First-principles data

Calculations on a C atom (in a molecule with no bond to the surface; bonded to 3 H and O) of intact adsorbed Hf(MeCp)2Me(OMe) on hydroxyl-terminated α-Al2O3(0001) at a bridging OH coverage of 15.3 nm⁻² (θ = 0.73 nm⁻²) with r2SCAN ΔSCF on r2SCAN+rVV10 geometries (remark: its lab check passed, but had no case like this) yield a C 1s binding energy (referenced to the vacuum level of the adsorbate-free surface, calibrated to one measured line) of 290.60 eV.
With r2SCAN on r2SCAN+rVV10 geometries, we obtain for an F atom (in F5Mo; bonded to Mo, and to In of the surface) of reacted MoF6 (split into F5MoO (with O from the slab, on In) and F (on In)) on hydroxyl-terminated bixbyite In2O3(111) with 3.4 bridging OH groups per square nanometer (θ = 0.56 nm⁻²) (remark: other products may be lower) a ground-state Bader charge of F of -0.75 e, a QTAIM charge of F in the presence of the core hole, including the hole's charge of -0.02 e and a screening electrons gained by the adsorbate with the core hole (Bader count, which overstates charge transfer) of 0.30.
With r2SCAN meta-GGA, we obtain for migration of the iodine interstitial in platinum [Fm-3m] (migrating iodine ejects and replaces a lattice platinum atom, at the top of the energy profile for 3D diffusion, with 6 Pt around I and host Pt forced off the regular sites) (remark: run without spin, though r2SCAN would give the crystal moments) a Bader charge on I of 0.81 e and an I Bader volume of 15.0 Å^3.
Calculations on a Si atom (bonded to 3 O at 1.62 to 1.67 Å and 1 Si at 2.50 Å; 1.4 Å from the defect's centre; 2.4 Å into the amorphous SiO2 from the Si0.5Ge0.5/SiO2 interface at the channel's upper face) at an O vacancy (charge 0; 2.3 Å into the amorphous SiO2 from the Si0.5Ge0.5/SiO2 interface at the channel's upper face) in a stack of HfO2/SiO2 on s-Si0.5Ge0.5(001) (pseudomorphic to Si) with HSE06 hybrid DFT (remark: one small model of the interface; the alloy is an ordered stand-in) yield a ground-state IAO charge of Si of 1.38 e.
Calculations on Sn on Si's site next to interstitial Cu in alpha-quartz SiO2 [P3221] (charge +2, spin 1/2, about C1 symmetry) with DD-PBE0 on HSE06 geometries yield a N↑ − N↓ summed over all Cu atoms of 0.85 electrons, a N↑ − N↓ summed over all O atoms of 0.14 electrons, a N↑ − N↓ summed over all Si atoms of 0.00 electrons and a N↑ − N↓ summed over all Sn atoms of 0.00 electrons.
With harmonic transition-state theory on RPBE//rev-vdW-DF2, we obtain for HCHO(ads) → HCO(ads) + H(ads) on Mo(110) at a CH2CHCH2 precoverage of 2.7 nm⁻² (supercell area of 1.12 nm²) a log10 of the forward rate constant in s⁻¹ at 200 °C of 9.2, a log10 of the forward rate constant in s⁻¹ at 300 °C of 9.9, a log10 of the forward rate constant in s⁻¹ at 400 °C of 10.4 and a log10 of the reverse rate constant in s⁻¹ at 300 °C, per site at unit coverages of 3.6.
Calculations on P on Te's site next to interstitial H in ZnTe [F-43m] (charge 0, C3v symmetry, local vibrational mode: the 3rd highest of 7 found about its light atoms, 2-fold degenerate) with PBEsol at r2SCAN's lattice (remark: the defect has a further local mode, which wasn't calculated) yield a harmonic wavenumber for a supercell of 64 lattice sites with single-k-point sampling of 316 1/cm.
Calculations on a Zn atom (bonded to 4 O; 3.02 Å from the defect) at an O vacancy (charge 0; the missing O was bonded to 4 Zn; nearest metals Zn at 1.6 Å, Zn at 1.9 Å, Zn at 1.9 Å, Zn at 3.0 Å and In at 3.6 Å) in non-crystalline In–Ga–Zn oxide with [In]:[Ga]:[Zn] = 1:1:4 with LAK on r2SCAN geometries (remark: such values missed their lab check; a learned potential made the glass) yield a ⁶⁷Zn quadrupolar coupling constant C_Q of 30.9 MHz.
Calculations on the fluorine-vacancy pair (F_O–V_Ga) in β-gallium sesquioxide [C2/m] (4 O around the Ga site (mean 1.84 Å) and 3 Ga around the O site (mean 1.91 Å), M = 1 μ_B for charge -1, 0 μ_B for charge -2, charge -2 in its metastable form) with r2SCAN meta-GGA yield a mass-weighted displacement ΔQ between charge states -1 and -2 of 2.32 amu^½ Å and a largest shift in atomic position between the relaxed -1 and -2 charge states of 0.17 Å.
With RPBE//rev-vdW-DF2, we obtain for the reaction SiH(CH3)3* → SiH(CH3)2* + CH3* on Ir(111) precovered with 7.8 Si per nm² (1.03 nm² cell) (remark: the reactant is unbound in this method, so this means little) a forward activation barrier from the adsorbed reactant of 1.43 eV.
With harmonic transition-state theory on r2SCAN+rVV10//rev-vdW-DF2, we obtain for the reaction RuF5* → RuF4* + F* on Ru(0001) precovered with 4.9 C2H5 per nm² (1.02 nm² cell) (remark: the same calculation in rev-vdW-DF2 missed its lab check on clean surfaces' barriers; the layer has a lower arrangement that the search missed; the search may have missed a lower arrangement of the layer; any barrier to entering the layer is left out; may be too fast, as any rise to the separated fragments isn't counted; further bonds break past the saddle) a log10(reaction probability per collision from the gas) at 300 °C, site blocking by the layer ignored of 0.0.
With harmonic transition-state theory on RPBE//rev-vdW-DF2, we obtain for the reaction Al(C2H5)3* + RuCl2(CO)3* → Al(C2H5)3Cl* + RuCl(CO)3* on Al/Ru-terminated RuAl(110) (remark: a bond is so stretched that an adsorbate may be little more than its pieces; the barrier may be too low, as DFT didn't follow the whole path) a log10 of the reverse rate constant in s⁻¹ at 300 °C, per site at unit coverages of 4.7.
With GGA-PBEsol, we obtain for the band of the Ga-O stretch of O bonded to Al, Ga and In (mixed with the Al-O stretch of O bonded to Al, Ga and In; skeletal bend at In bonded to five O; one mode per cell) at the reacting site before the step O-H* + O-AlMe2* → (O)2AlMe* + CH4 (earlier: AlMe3 monomer binds at O-H and loses Me as CH4) on amorphous InGaZnO4 with 6.9 OH per nm² (1.2 nm² cell) (remark: such values missed their lab check in r2SCAN+rVV10; one small patch, and a learned potential made the glass) a harmonic normal-mode frequency of 749 1/cm.
With TASK on r2SCAN+rVV10 geometries, we obtain for an orthorhombic (Pca2_1) HfO2(001) ferroelectric capacitor with Mo(110) electrodes at zero bias (8 cation planes thick, bcc Mo strained to fit the film, abrupt single-domain model, polarization counted from cubic fluorite, with 1/2 O removed for each outermost cation at its top interface, polarized toward the top interface) (remark: not checked against measurements) an out-of-plane E-field in the film (negative if depolarizing) of -5.1 MV/cm.
With PBE0-D3(BJ)//ωB97X-D3(BJ), we obtain for the gas-phase dissociative ionization e⁻ + MgCp(CF3) → Mg(CF3) + Cp⁺ + 2 e⁻ (remark: not checked against measurements) a 0 K thermochemical limit for the reaction of 11.75 eV.
Calculations on the reaction Sn-O + H2O → Sn-OH + H-O of one molecule with one Sn-O bond in vitreous SnO2 (post-reaction structure for one scissile bond (1.93 Å, chosen for a low TS), attacked Sn center bound to 5 O, leaving-group O to 2 Sn at 128° to the scissile bond) with r2SCAN+rVV10 (remark: a learned potential made the glass; other bonds change too; the attacked bond doesn't fully break) yield a net atomic charge on the attacked Sn (Bader) of 2.60 e, a Bader charge of the leaving oxygen of -1.30 e, a Bader charge on the O atom of the molecule of -1.33 e and a Bader charge on the transferred H atom of 0.66 e.